Relaxed structures from a DFT study of these cases:
- the sublimation Ta2(C3H9NSi)2(NMe2)6(s) → Ta2(C3H9NSi)2(NMe2)6(g) (C3H9NSi has SMILES C[Si](C)(C)[N-2]); molecular crystal
- the sublimation 1/2 Ta2(C3H9NSi)2(NMe2)6(s) → TaC9H27N4Si(g) (C3H9NSi has SMILES C[Si](C)(C)[N-2]); molecular crystal
- solid Ta2(C3H9NSi)2(NMe2)6 (C3H9NSi has SMILES C[Si](C)(C)[N-2]); molecular crystal
- gaseous Ta2(C3H9NSi)2(NMe2)6 (C3H9NSi has SMILES C[Si](C)(C)[N-2])
- gaseous TaC9H27N4Si, the monomer of Ta2(C3H9NSi)2(NMe2)6 (C3H9NSi has SMILES C[Si](C)(C)[N-2])

They can include metastable forms, forms that only their symmetry keeps from distorting, and reference structures, such as a clean host or a free molecule. Many lattices were held, and may come from another functional.

The crystal (TaC9H27N4Si), relaxed in rev-vdW-DF2 with the lattice free:
{"group": "P-1", "cell": {"a": 17.293, "b": 17.35, "c": 18.731, "alpha": 81.09, "beta": 71.96, "gamma": 60.18}, "sites": [["C", "2i", 0.002, 0.2465, 0.6264], ["C", "2i", 0.0236, 0.1679, 0.3288], ["C", "2i", 0.0275, 0.8254, 0.1831], ["C", "2i", 0.0584, 0.1915, 0.4353], ["C", "2i", 0.0677, 0.176, 0.9344], ["C", "2i", 0.0811, 0.5437, 0.6667], ["C", "2i", 0.0858, 0.5528, 0.3566], ["C", "2i", 0.0905, 0.3803, 0.9636], ["C", "2i", 0.099, 0.4858, 0.1681], ["C", "2i", 0.1011, 0.3461, 0.5333], ["C", "2i", 0.1067, 0.0161, 0.1642], ["C", "2i", 0.114, 0.7634, 0.8648], ["C", "2i", 0.1161, 0.8967, 0.352], ["C", "2i", 0.1165, 0.2534, 0.1485], ["C", "2i", 0.1277, 0.573, 0.0605], ["C", "2i", 0.1296, 0.9096, 0.6897], ["C", "2i", 0.1349, 0.5096, 0.8513], ["C", "2i", 0.1392, 0.9191, 0.8889], ["C", "2i", 0.1499, 0.6779, 0.1798], ["C", "2i", 0.1621, 0.3002, 0.3173], ["C", "2i", 0.1763, 0.9518, 0.4615], ["C", "2i", 0.2083, 0.4711, 0.5593], ["C", "2i", 0.2103, 0.1488, 0.8424], ["C", "2i", 0.2176, 0.9749, 0.6998], ["C", "2i", 0.2178, 0.748, 0.975], ["C", "2i", 0.2309, 0.9438, 0.0548], ["C", "2i", 0.2538, 0.1531, 0.6399], ["C", "2i", 0.2546, 0.6468, 0.6821], ["C", "2i", 0.2769, 0.7325, 0.5715], ["C", "2i", 0.2807, 0.122, 0.0321], ["C", "2i", 0.2879, 0.3233, 0.8741], ["C", "2i", 0.2979, 0.7734, 0.1713], ["C", "2i", 0.312, 0.2299, 0.1201], ["C", "2i", 0.312, 0.7844, 0.3692], ["C", "2i", 0.317, 0.0769, 0.4335], ["C", "2i", 0.3222, 0.2131, 0.3071], ["C", "2i", 0.3372, 0.4456, 0.3629], ["C", "2i", 0.343, 0.4048, 0.6775], ["C", "2i", 0.3472, 0.2143, 0.5616], ["C", "2i", 0.356, 0.5205, 0.8446], ["C", "2i", 0.3631, 0.4133, 0.1702], ["C", "2i", 0.3909, 0.5343, 0.1674], ["C", "2i", 0.3925, 0.8743, 0.5715], ["C", "2i", 0.4054, 0.5254, 0.9496], ["C", "2i", 0.4058, 0.2487, 0.6884], ["C", "2i", 0.4068, 0.9499, 0.3544], ["C", "2i", 0.4088, 0.8321, 0.8536], ["C", "2i", 0.4442, 0.7476, 0.1753], ["C", "2i", 0.4611, 0.5294, 0.3451], ["C", "2i", 0.4636, 0.7205, 0.9449], ["C", "2i", 0.4738, 0.3798, 0.4557], ["C", "2i", 0.4771, 0.9694, 0.1502], ["C", "2i", 0.482, 0.8821, 0.0604], ["C", "2i", 0.4956, 0.8087, 0.6487], ["H", "2i", 0.0082, 0.7836, 0.0509], ["H", "2i", 0.0109, 0.2642, 0.4356], ["H", "2i", 0.0121, 0.8698, 0.6383], ["H", "2i", 0.0162, 0.4245, 0.9699], ["H", "2i", 0.018, 0.1604, 0.473], ["H", "2i", 0.0284, 0.5693, 0.6351], ["H", "2i", 0.0286, 0.7416, 0.4205], ["H", "2i", 0.0294, 0.761, 0.6698], ["H", "2i", 0.041, 0.8411, 0.2318], ["H", "2i", 0.0463, 0.1317, 0.8136], ["H", "2i", 0.0479, 0.792, 0.9093], ["H", "2i", 0.048, 0.757, 0.322], ["H", "2i", 0.0487, 0.5362, 0.726], ["H", "2i", 0.0517, 0.1458, 0.2701], ["H", "2i", 0.0555, 0.9634, 0.3553], ["H", "2i", 0.0601, 0.489, 0.2273], ["H", "2i", 0.0617, 0.5518, 0.8514], ["H", "2i", 0.0648, 0.181, 0.6177], ["H", "2i", 0.0655, 0.3522, 0.4912], ["H", "2i", 0.0688, 0.844, 0.132], ["H", "2i", 0.0709, 0.08, 0.136], ["H", "2i", 0.0728, 0.9482, 0.7387], ["H", "2i", 0.074, 0.4952, 0.3605], ["H", "2i", 0.0751, 0.2215, 0.1479], ["H", "2i", 0.0779, 0.9732, 0.159], ["H", "2i", 0.0843, 0.9402, 0.9425], ["H", "2i", 0.0849, 0.1056, 0.9314], ["H", "2i", 0.0898, 0.0288, 0.2242], ["H", "2i", 0.0899, 0.4421, 0.1377], ["H", "2i", 0.0901, 0.2847, 0.2039], ["H", "2i", 0.0921, 0.181, 0.9809], ["H", "2i", 0.0948, 0.8554, 0.3959], ["H", "2i", 0.0972, 0.3005, 0.3217], ["H", "2i", 0.0983, 0.7881, 0.8104], ["H", "2i", 0.1016, 0.3119, 0.9758], ["H", "2i", 0.1022, 0.6393, 0.0345], ["H", "2i", 0.1029, 0.5948, 0.6634], ["H", "2i", 0.1032, 0.3065, 0.1059], ["H", "2i", 0.1067, 0.9533, 0.8432], ["H", "2i", 0.1094, 0.3992, 0.0068], ["H", "2i", 0.1121, 0.4044, 0.5267], ["H", "2i", 0.1133, 0.9503, 0.6391], ["H", "2i", 0.1135, 0.1802, 0.4597], ["H", "2i", 0.1148, 0.0178, 0.4667], ["H", "2i", 0.1201, 0.5444, 0.4003], ["H", "2i", 0.1282, 0.8476, 0.6867], ["H", "2i", 0.1312, 0.5268, 0.0233], ["H", "2i", 0.1331, 0.8678, 0.2973], ["H", "2i", 0.1349, 0.55, 0.3017], ["H", "2i", 0.1414, 0.6908, 0.866], ["H", "2i", 0.1459, 0.5348, 0.8958], ["H", "2i", 0.1529, 0.3347, 0.3669], ["H", "2i", 0.1533, 0.7828, 0.0197], ["H", "2i", 0.1569, 0.9086, 0.5045], ["H", "2i", 0.1607, 0.501, 0.5226], ["H", "2i", 0.1626, 0.0146, 0.7489], ["H", "2i", 0.1641, 0.6892, 0.2301], ["H", "2i", 0.1696, 0.2864, 0.5193], ["H", "2i", 0.1717, 0.6068, 0.178], ["H", "2i", 0.1735, 0.4537, 0.1657], ["H", "2i", 0.1749, 0.3407, 0.2675], ["H", "2i", 0.178, 0.5191, 0.797], ["H", "2i", 0.1833, 0.6689, 0.6793], ["H", "2i", 0.1883, 0.9423, 0.8886], ["H", "2i", 0.1939, 0.1634, 0.6879], ["H", "2i", 0.1947, 0.6941, 0.1303], ["H", "2i", 0.195, 0.9996, 0.019], ["H", "2i", 0.1996, 0.5499, 0.0622], ["H", "2i", 0.2026, 0.0166, 0.6494], ["H", "2i", 0.2039, 0.762, 0.5699], ["H", "2i", 0.2107, 0.8925, 0.0538], ["H", "2i", 0.2269, 0.8226, 0.1698], ["H", "2i", 0.2285, 0.08, 0.8307], ["H", "2i", 0.2302, 0.9587, 0.4753], ["H", "2i", 0.2348, 0.0978, 0.0267], ["H", "2i", 0.2373, 0.516, 0.5579], ["H", "2i", 0.2385, 0.6768, 0.9797], ["H", "2i", 0.2405, 0.1404, 0.5897], ["H", "2i", 0.2405, 0.1444, 0.8881], ["H", "2i", 0.2439, 0.1742, 0.7921], ["H", "2i", 0.2544, 0.6362, 0.7414], ["H", "2i", 0.2597, 0.1454, 0.4412], ["H", "2i", 0.2656, 0.4072, 0.5344], ["H", "2i", 0.272, 0.7566, 0.9864], ["H", "2i", 0.2781, 0.174, 0.9893], ["H", "2i", 0.2819, 0.4683, 0.6732], ["H", "2i", 0.2832, 0.5404, 0.877], ["H", "2i", 0.2834, 0.276, 0.1669], ["H", "2i", 0.2842, 0.9638, 0.7046], ["H", "2i", 0.2862, 0.7487, 0.416], ["H", "2i", 0.2864, 0.4937, 0.4082], ["H", "2i", 0.2917, 0.3381, 0.9279], ["H", "2i", 0.2932, 0.7294, 0.2205], ["H", "2i", 0.2998, 0.4448, 0.2174], ["H", "2i", 0.3009, 0.5825, 0.6521], ["H", "2i", 0.3027, 0.7795, 0.5448], ["H", "2i", 0.304, 0.0382, 0.4845], ["H", "2i", 0.3058, 0.9157, 0.0286], ["H", "2i", 0.3111, 0.2689, 0.0674], ["H", "2i", 0.3135, 0.2512, 0.8722], ["H", "2i", 0.3148, 0.2439, 0.3582], ["H", "2i", 0.3155, 0.0918, 0.6498], ["H", "2i", 0.3176, 0.6715, 0.5367], ["H", "2i", 0.3194, 0.4754, 0.3103], ["H", "2i", 0.3255, 0.8893, 0.5647], ["H", "2i", 0.3282, 0.3857, 0.3739], ["H", "2i", 0.3294, 0.2112, 0.5103], ["H", "2i", 0.3306, 0.5656, 0.2168], ["H", "2i", 0.3313, 0.7304, 0.1207], ["H", "2i", 0.3341, 0.7481, 0.3173], ["H", "2i", 0.3355, 0.3397, 0.8285], ["H", "2i", 0.3376, 0.254, 0.259], ["H", "2i", 0.3377, 0.5375, 0.9892], ["H", "2i", 0.3404, 0.4356, 0.1177], ["H", "2i", 0.3514, 0.8772, 0.8991], ["H", "2i", 0.3521, 0.0664, 0.019], ["H", "2i", 0.3577, 0.5402, 0.7858], ["H", "2i", 0.3639, 0.4083, 0.7269], ["H", "2i", 0.3644, 0.5617, 0.1171], ["H", "2i", 0.3656, 0.2678, 0.5542], ["H", "2i", 0.3738, 0.7812, 0.3778], ["H", "2i", 0.3815, 0.0783, 0.4302], ["H", "2i", 0.3822, 0.1461, 0.3006], ["H", "2i", 0.3843, 0.8486, 0.8029], ["H", "2i", 0.385, 0.1827, 0.1182], ["H", "2i", 0.3903, 0.3411, 0.1753], ["H", "2i", 0.3915, 0.9383, 0.5745], ["H", "2i", 0.3928, 0.1918, 0.6948], ["H", "2i", 0.3955, 0.4469, 0.8466], ["H", "2i", 0.4016, 0.397, 0.6275], ["H", "2i", 0.4035, 0.7596, 0.9919], ["H", "2i", 0.4042, 0.9068, 0.4046], ["H", "2i", 0.4074, 0.5777, 0.3894], ["H", "2i", 0.4099, 0.1503, 0.5649], ["H", "2i", 0.4129, 0.916, 0.3065], ["H", "2i", 0.4162, 0.4287, 0.498], ["H", "2i", 0.43, 0.2488, 0.7366], ["H", "2i", 0.4341, 0.5566, 0.9732], ["H", "2i", 0.4346, 0.0125, 0.1998], ["H", "2i", 0.441, 0.5561, 0.1665], ["H", "2i", 0.4443, 0.6997, 0.2221], ["H", "2i", 0.4453, 0.2204, 0.4019], ["H", "2i", 0.4468, 0.851, 0.0459], ["H", "2i", 0.4474, 0.8399, 0.52], ["H", "2i", 0.4486, 0.1712, 0.9357], ["H", "2i", 0.4499, 0.5604, 0.2906], ["H", "2i", 0.4518, 0.4525, 0.9477], ["H", "2i", 0.4576, 0.0839, 0.8379], ["H", "2i", 0.4615, 0.6275, 0.5383], ["H", "2i", 0.4639, 0.2384, 0.6373], ["H", "2i", 0.4666, 0.8474, 0.8428], ["H", "2i", 0.4709, 0.9552, 0.344], ["H", "2i", 0.4712, 0.481, 0.653], ["H", "2i", 0.4744, 0.3155, 0.4697], ["H", "2i", 0.4801, 0.708, 0.1225], ["H", "2i", 0.4813, 0.2626, 0.0585], ["H", "2i", 0.4857, 0.7768, 0.1809], ["H", "2i", 0.486, 0.2352, 0.3036], ["H", "2i", 0.4882, 0.8739, 0.6586], ["H", "2i", 0.4895, 0.6497, 0.9595], ["H", "2i", 0.4934, 0.926, 0.0132], ["H", "2i", 0.4965, 0.01, 0.1035], ["N", "2i", 0.0524, 0.7321, 0.1817], ["N", "2i", 0.0685, 0.5743, 0.1352], ["N", "2i", 0.0777, 0.3281, 0.7003], ["N", "2i", 0.0962, 0.1557, 0.3598], ["N", "2i", 0.1103, 0.2059, 0.864], ["N", "2i", 0.1437, 0.3524, 0.7981], ["N", "2i", 0.1597, 0.4599, 0.6354], ["N", "2i", 0.2063, 0.9734, 0.1308], ["N", "2i", 0.2193, 0.8911, 0.6953], ["N", "2i", 0.2383, 0.2099, 0.3117], ["N", "2i", 0.2507, 0.9655, 0.2947], ["N", "2i", 0.2599, 0.0881, 0.1969], ["N", "2i", 0.2701, 0.2292, 0.628], ["N", "2i", 0.2844, 0.7121, 0.6481], ["N", "2i", 0.3011, 0.75, 0.8097], ["N", "2i", 0.3231, 0.3316, 0.6835], ["N", "2i", 0.3253, 0.0368, 0.3669], ["N", "2i", 0.3507, 0.8161, 0.1751], ["N", "2i", 0.3954, 0.5603, 0.8755], ["N", "2i", 0.4112, 0.8197, 0.6377], ["N", "2i", 0.4274, 0.9324, 0.13], ["N", "2i", 0.4324, 0.4378, 0.1701], ["N", "2i", 0.4376, 0.7394, 0.8749], ["N", "2i", 0.4565, 0.6527, 0.7113], ["Si", "2i", 0.0268, 0.3398, 0.6297], ["Si", "2i", 0.1644, 0.3889, 0.8679], ["Si", "2i", 0.1981, 0.7943, 0.8805], ["Si", "2i", 0.2172, 0.9018, 0.3656], ["Si", "2i", 0.2438, 0.1699, 0.1282], ["Si", "2i", 0.4571, 0.4213, 0.3594], ["Ta", "2i", 0.0376, 0.3167, 0.8099], ["Ta", "2i", 0.1968, 0.3436, 0.6887], ["Ta", "2i", 0.2308, 0.0961, 0.3064], ["Ta", "2i", 0.2982, 0.9518, 0.185], ["Ta", "2i", 0.3294, 0.7669, 0.7001], ["Ta", "2i", 0.4348, 0.6489, 0.8207]]}

A free molecule (18 C, 54 H, 8 N, 2 Si and 2 Ta atoms), relaxed in rev-vdW-DF2:
84
pbc="F F F"
H -4.045 1.281 2.743
H -4.253 0.582 1.11
H -4.008 2.339 1.305
H -1.684 3.172 1.893
H -0.464 1.936 2.335
H -1.881 2.203 3.383
H -2.147 -3.389 0.634
H -2.004 -3.769 2.371
H -3.596 -3.368 1.689
H -3.799 -1.647 3.406
H -2.543 -0.374 3.536
H -2.177 -2.053 4.014
H -4.375 -1.187 -1.587
H -4.218 -1.48 0.172
H -3.937 -2.808 -0.988
H -1.869 -2.847 -2.294
H -0.791 -1.415 -2.269
H -2.416 -1.301 -2.998
H 1.366 -3.358 -1.929
H 0.458 -2.699 -0.532
H 2.025 -3.513 -0.279
H 4.085 -2.38 -0.841
H 4.03 -0.84 -1.751
H 3.517 -2.362 -2.531
H 1.749 0.616 -4.518
H 1.801 -0.872 -3.534
H 3.319 -0.047 -4.014
H 3.839 2.141 -3.07
H 2.745 2.86 -1.844
H 2.232 2.737 -3.548
H 2.162 2.711 2.112
H 0.849 2.809 0.895
H 2.361 3.72 0.649
H 4.356 2.555 -0.131
H 4.362 0.768 -0.191
H 4.329 1.61 1.383
H -0.26 -3.07 3.376
H 1.451 -3.516 3.563
H 0.648 -3.715 1.987
H 3.416 -2.08 1.353
H 3.596 -0.432 2.004
H 3.605 -1.828 3.105
H 1.362 0.807 3.755
H 1.459 -0.614 4.822
H -0.111 -0.117 4.146
H -0.979 3.919 -0.538
H -1.151 4.405 -2.241
H 0.409 3.785 -1.649
H 0.172 1.991 -4.11
H -1.558 2.193 -4.464
H -0.903 0.573 -4.126
H -3.513 0.88 -2.169
H -3.541 2.614 -2.569
H -3.461 2.097 -0.871
N -2.272 1.153 1.584
N -2.283 -1.709 1.914
N -2.385 -1.35 -0.877
N 2.149 -1.563 -1.106
N 2.218 0.904 -2.461
N 2.498 1.632 0.312
N 0.475 -0.657 1.035
N -0.466 0.774 -0.955
C -3.709 1.343 1.688
C -1.537 2.162 2.329
C -2.515 -3.12 1.634
C -2.717 -1.425 3.275
C -3.791 -1.722 -0.81
C -1.833 -1.745 -2.164
C 1.461 -2.836 -0.954
C 3.506 -1.79 -1.581
C 2.271 0.111 -3.683
C 2.782 2.219 -2.734
C 1.937 2.767 1.027
C 3.951 1.638 0.342
C 0.717 -3.065 2.874
C 3.144 -1.417 2.19
C 0.964 -0.207 3.924
C -0.683 3.666 -1.569
C -0.833 1.635 -3.847
C -3.108 1.864 -1.886
Si 1.275 -1.32 2.43
Si -1.227 1.916 -2.025
Ta -1.416 -0.361 0.608
Ta 1.409 0.277 -0.666

A free molecule (18 C, 54 H, 8 N, 2 Si and 2 Ta atoms), relaxed in rev-vdW-DF2:
84
pbc="F F F"
H -4.014 1.337 2.857
H -4.297 0.19 1.518
H -4.357 1.952 1.218
H -2.338 3.263 1.447
H -0.756 2.452 1.509
H -1.784 2.519 2.976
H -2.061 -3.777 2.312
H -3.655 -3.326 1.668
H -2.228 -3.378 0.582
H -3.743 -1.638 3.43
H -2.465 -0.384 3.522
H -2.105 -2.074 3.968
H -4.307 -1.164 -1.701
H -4.216 -1.454 0.062
H -3.908 -2.788 -1.084
H -1.766 -2.832 -2.331
H -0.725 -1.375 -2.287
H -2.34 -1.299 -3.042
H 1.292 -3.317 -1.976
H 0.413 -2.678 -0.552
H 1.968 -3.525 -0.337
H 3.512 -2.354 -2.519
H 4.031 -2.427 -0.814
H 4.038 -0.865 -1.686
H 3.792 2.274 -2.984
H 2.66 2.914 -1.75
H 2.161 2.8 -3.46
H 1.822 0.682 -4.48
H 1.905 -0.821 -3.523
H 3.404 0.067 -3.951
H 2.759 2.212 2.388
H 1.111 2.16 1.721
H 2.243 3.45 1.205
H 4.392 1.043 -0.654
H 4.611 1.348 1.094
H 4.326 2.712 -0.021
H 3.575 -1.805 3.164
H 3.548 -0.348 2.141
H 3.437 -1.959 1.396
H 1.272 0.727 3.898
H -0.226 -0.201 4.151
H 1.298 -0.754 4.886
H -0.269 -3.155 3.26
H 1.446 -3.566 3.481
H 0.697 -3.708 1.872
H -0.907 4.024 -0.57
H -1.013 4.453 -2.294
H 0.502 3.794 -1.634
H -1.55 2.207 -4.432
H -0.938 0.577 -4.065
H 0.177 1.962 -4.095
H -3.511 1.001 -2.067
H -3.504 2.722 -2.522
H -3.402 2.252 -0.807
N -2.412 1.147 1.475
N -2.289 -1.707 1.878
N -2.346 -1.346 -0.925
N 2.122 -1.56 -1.111
N 2.231 0.948 -2.409
N 2.618 1.519 0.392
N 0.477 -0.61 1.061
N -0.46 0.837 -0.901
C -3.835 1.152 1.779
C -1.789 2.399 1.874
C -2.568 -3.108 1.591
C -2.665 -1.431 3.259
C -3.757 -1.704 -0.904
C -1.759 -1.73 -2.2
C 1.409 -2.823 -0.989
C 3.487 -1.806 -1.555
C 2.731 2.295 -2.654
C 2.343 0.179 -3.642
C 2.156 2.377 1.472
C 4.052 1.658 0.189
C 3.125 -1.355 2.263
C 0.859 -0.29 3.986
C 0.722 -3.1 2.79
C -0.595 3.722 -1.582
C -0.835 1.643 -3.81
C -3.076 1.984 -1.823
Si 1.247 -1.32 2.451
Si -1.196 1.979 -1.99
Ta -1.427 -0.347 0.578
Ta 1.422 0.278 -0.627

A free molecule (9 C, 27 H, 4 N, 1 Si and 1 Ta atoms), relaxed in rev-vdW-DF2:
42
pbc="F F F"
H 2.609 -3.225 0.435
H 1.002 -3.249 1.2
H 2.437 -2.802 2.165
H 3.555 -0.592 1.691
H 2.849 0.456 0.424
H 3.702 -1.051 -0.028
H -1.528 -3.11 0.996
H -2.808 -3.075 -0.241
H -1.335 -4.054 -0.508
H -0.946 -2.805 -2.663
H -0.851 -1.019 -2.596
H -2.42 -1.845 -2.355
H -0.528 -0.647 4.087
H -0.35 -2.019 2.967
H -1.978 -1.516 3.502
H -2.894 0.673 2.65
H -1.886 1.625 1.518
H -1.428 1.501 3.243
H 0.368 1.32 -3.726
H -0.187 3.007 -3.85
H -1.312 1.737 -3.309
H -1.911 3.402 -0.735
H -0.577 3.904 0.333
H -0.768 4.658 -1.27
H 2.368 3.162 -0.397
H 2.164 3.898 -2.006
H 2.71 2.208 -1.861
N 0.096 0.916 -0.565
N 1.765 -1.309 0.805
N -1.066 -1.954 -0.722
N -1.064 -0.233 2.071
C 1.961 -2.704 1.168
C 3.025 -0.587 0.718
C -1.709 -3.097 -0.092
C -1.331 -1.9 -2.152
C -0.978 -1.143 3.203
C -1.855 0.949 2.382
C -0.268 2.084 -3.252
C -0.853 3.709 -0.716
C 2.037 2.966 -1.429
Si 0.249 2.376 -1.464
Ta -0.064 -0.613 0.378

A free molecule (9 C, 27 H, 4 N, 1 Si and 1 Ta atoms), relaxed in rev-vdW-DF2:
42
pbc="F F F"
H 4.022 -1.42 -0.524
H 2.562 -2.429 -0.721
H 3.354 -2.323 0.868
H 3.158 -0.233 2.185
H 2.232 1.135 1.496
H 3.833 0.704 0.822
H 2.077 -1.001 -2.769
H 0.96 -0.699 -4.13
H 2.071 0.587 -3.573
H -0.974 0.877 -3.762
H 0.168 2.13 -3.199
H -1.172 1.603 -2.138
H 0.142 -4.187 -0.958
H 0.484 -2.874 -2.119
H -1.176 -3.495 -1.95
H -2.477 -2.942 0.085
H -1.709 -1.939 1.352
H -1.191 -3.635 1.111
H 0.47 3.255 2.227
H 0.233 1.962 3.429
H -0.84 3.384 3.426
H -1.583 3.625 -0.099
H -3.018 2.574 -0.193
H -2.887 3.787 1.105
H -3.445 0.315 1.922
H -3.346 1.535 3.216
H -2.277 0.111 3.252
N -0.561 0.69 0.614
N 2.241 -0.601 0.304
N 0.412 0.224 -2.292
N -0.515 -2.255 -0.353
C 3.08 -1.74 -0.034
C 2.894 0.296 1.246
C 1.421 -0.244 -3.231
C -0.433 1.257 -2.872
C -0.253 -3.244 -1.387
C -1.52 -2.711 0.595
C -0.292 2.68 2.779
C -2.315 3.062 0.502
C -2.751 0.852 2.588
Si -1.454 1.79 1.593
Ta 0.375 -0.461 -0.411
